DFT results

TiWO4 (Cmmm, orthorhombic) (strained +1.2% in shear between [100] and [010]) was studied in DFT-PBE, where its density of states N(E) averaged over approximately E_F ± 0.2 eV equals 0.628 states/eV per atom, its energy relative to the unstrained structure equals 0.242 meV per atom and its shear stress equals 0.589 GPa.
Within DFT-PBE, Mn2AgZn (P4/mmm) (remark: not the ground state) is found to have a density of states N(E) averaged over approximately E_F ± 0.2 eV of 0.870 states/eV per atom, an average Fermi velocity of 3.450 10⁵ m/s, a spin polarization around the Fermi energy of -66.88 % and a max. atomic spin moment m_s of 3.355 μ_B.
NiCo2Pt (P3m1, trigonal) (uniaxial ε_[1-100] = -2.4%, ε_⊥ = 0) was studied in DFT-PBE, where its density of states N(E) averaged over approximately E_F ± 0.2 eV equals 0.837 states/eV per atom, its average Fermi velocity equals 3.702 10⁵ m/s, its spin polarization around the Fermi energy equals -59.05 % and its max. atomic spin moment m_s equals 1.791 μ_B.
Within DFT (LDA), NiAs-type CrSb (P63/mmc) is found to have a density of states N(E) averaged over approximately E_F ± 0.2 eV of 0.641 states/eV per atom, an average Fermi velocity of 4.132 10⁵ m/s, a spin polarization around the Fermi energy of 20.03 % and a max. atomic spin moment m_s of 2.465 μ_B. When it is measured, the ordered moment is 2.8 μB (NiAs type, for Cr, neutron diffraction).
Within DFT-r2SCAN, CuAl2 (P-3m1, trigonal) (biaxially strained by -2% in the (0001) plane) is found to have a density of states N(E) averaged over approximately E_F ± 0.2 eV of 0.208 states/eV per atom, an average Fermi velocity of 11.23 10⁵ m/s, an energy relative to the unstrained structure of 8.757 meV per atom and an average in-plane stress (σ_xx + σ_yy)/2 (tensile > 0) of -4.828 GPa.
Within DFT-PBE, Fe2LaP2 (I4/mmm, tetragonal) (+1.6% biaxial strain parallel to (001), zero out-of-plane strain) is found to have a density of states N(E) averaged over approximately E_F ± 0.2 eV of 0.720 states/eV per atom and an average in-plane stress (σ_xx + σ_yy)/2 (tensile > 0) of 5.298 GPa.
Within DFT (LDA), Pd (Fm-3m) is found to have a density of states N(E) averaged over approximately E_F ± 0.2 eV of 2.091 states/eV per atom, an average Fermi velocity of 3.000 10⁵ m/s, a G_H of 54.49 GPa, an aggregate Young's modulus Y (VRH) of 151.5 GPa, an elastic stiffness coefficient c11 of 267.8 GPa and an elastic stiffness coefficient c12 of 211.2 GPa. In experiments on Pd (Fm-3m), the shear modulus is 43.44 GPa (fcc (A1)), the Young's modulus is 124 GPa (in tension), the C11 is 227.1 GPa (cubic, single crystal) and the C12 is 177.1 GPa (single crystal, 293 K, ultrasonic).
rock-salt SiC (Fm-3m) was studied in PW91, where its density of states N(E) averaged over approximately E_F ± 0.2 eV equals 0.143 states/eV per atom.
Within WC, Fe3Al (Fm-3m) (at 10 GPa) (remark: doubtful: the average over energy may be far from the value at the Fermi level itself, and can even change the other way) is found to have a density of states N(E) averaged over approximately E_F ± 0.2 eV of 0.976 states/eV per atom and a spin polarization around the Fermi energy of -7.20 %.
Al2SbI (P-6m2, hexagonal) was studied in DFT (LDA), where its density of states N(E) averaged over approximately E_F ± 0.2 eV equals 0.397 states/eV per atom.
A sheet of WReO6 (+2.4% biaxial strain in its plane) was studied in DFT-PBE (remark: doubtful), where its density of states N(E) averaged over approximately E_F ± 0.2 eV equals 0.264 states/eV per atom.
Nb3MoCrN5 (P3m1) (at 3 GPa) was studied in DFT-PBEsol, where its density of states N(E) averaged over approximately E_F ± 0.2 eV equals 0.440 states/eV per atom.
Within DFT-PBEsol, InGaNSb (P3m1) (-1% biaxial strain in the (0001) plane) is found to have a density of states N(E) averaged over approximately E_F ± 0.2 eV of 0.229 states/eV per atom, an energy relative to the unstrained structure of 1.778 meV per atom and an average in-plane stress (σ_xx + σ_yy)/2 (tensile > 0) of -1.258 GPa.
Within DFT-PBEsol, RhHfGe (P-62m, hexagonal) (biaxially strained by +1.5% in the (0001) plane) is found to have a density of states N(E) averaged over approximately E_F ± 0.2 eV of 0.747 states/eV per atom, an energy relative to the unstrained structure of 4.621 meV per atom and an average in-plane stress (σ_xx + σ_yy)/2 (tensile > 0) of 3.197 GPa.
Within DFT-PBE, WC-type molybdenum monocarbide (lattice fixed to that of MoN) is found to have a density of states N(E) averaged over approximately E_F ± 0.2 eV of 0.204 states/eV per atom and an average Fermi velocity of 5.651 10⁵ m/s.
Within DFT-r2SCAN, L12 Pt3Y (Pm-3m, cubic) (remark: doubtful) is found to have a density of states N(E) averaged over approximately E_F ± 0.2 eV of 0.643 states/eV per atom and an average Fermi velocity of 4.306 10⁵ m/s.